Calculated properties

Mg14ZnGa in P-6m2, neutral Mg vacancy (next to 10 Mg and 2 Zn), 48-atom cell
functional: PBEsol
remark: doubtful
average DOS within approximately ±0.4 eV of the Fermi level: 0.365 states/eV per atom

TaNb4N5 in Cm, O substituting for N (site 4 of 5), 20% O
functional: r2SCAN
average DOS within approximately ±0.4 eV of the Fermi level: 0.312 states/eV per atom

RhIn6 in P4/mmm
functional: r2SCAN
average DOS within approximately ±0.4 eV of the Fermi level: 0.453 states/eV per atom

VPd3 in Pm-3m, Pb substituting for V, 1 in 8
functional: HSE06
remark: not the ground state; doubtful: the run may have ended in a false, metastable or unconverged electronic or spin state
average DOS within approximately ±0.4 eV of the Fermi level: 0.422 states/eV per atom
spin polarisation in the vicinity of the Fermi level: 24.30 %
net magnetic moment of the simulation cell (spin only): 12.43 μB
highest spin moment of any atom: 2.042 μB

CaLaFe2O6 in Pmn21, yttrium on the lanthanum site (Y_La), substitution level 1/4
functional: r2SCAN+rVV10
average DOS within approximately ±0.4 eV of the Fermi level: 0.218 states/eV per atom
spin polarisation in the vicinity of the Fermi level: 5.78 %
net magnetic moment of the simulation cell (spin only): 35.24 μB
highest spin moment of any atom: 3.669 μB

RuSe2 in C2/m
functional: rev-vdW-DF2
average DOS within approximately ±0.4 eV of the Fermi level: 0.422 states/eV per atom

SrRhIrGe2 in I-4m2
functional: r2SCAN
average DOS within approximately ±0.4 eV of the Fermi level: 0.283 states/eV per atom

Ni3Cd4 in I4/mmm
functional: SOGGA
average DOS within approximately ±0.4 eV of the Fermi level: 0.515 states/eV per atom

Pd12AuIn3 in P4/mmm, Ge substituting for In (site 2 of 2), 1 in 6
functional: PBEsol
average DOS within approximately ±0.4 eV of the Fermi level: 0.801 states/eV per atom

Ti8Ru3Pd in P4/mmm, neutral Ti vacancy (site 3 of 4), 48-atom cell
functional: PBEsol
average DOS within approximately ±0.4 eV of the Fermi level: 0.933 states/eV per atom

Zr3TaN2 in Cmcm, neutral oxygen interstitial defect (O_i), periodic cell with 24 atoms
functional: HISS
average DOS within approximately ±0.4 eV of the Fermi level: 0.326 states/eV per atom

Ge2S3Te, sheet
functional: LDA
average DOS within approximately ±0.4 eV of the Fermi level: 0.233 states/eV per atom

Hf6GaBi2 in P-62m
functional: MS1
average DOS within approximately ±0.4 eV of the Fermi level: 0.396 states/eV per atom

Ba2NiCu in R3m, neutral Ba vacancy (site 2 of 2), 28-atom cell
functional: HSE06
average DOS within approximately ±0.4 eV of the Fermi level: 0.596 states/eV per atom

MnCoFe3Ni3 in I4mm
functional: HSE03
average DOS within approximately ±0.4 eV of the Fermi level: 0.341 states/eV per atom
spin polarisation in the vicinity of the Fermi level: -35.50 %
highest spin moment of any atom: 3.874 μB

Zr2ZnN in P63/mmc, neutral zirconium vacancy (V_Zr), periodic cell with 32 atoms
functional: rMS-RPBEl
average DOS within approximately ±0.4 eV of the Fermi level: 0.513 states/eV per atom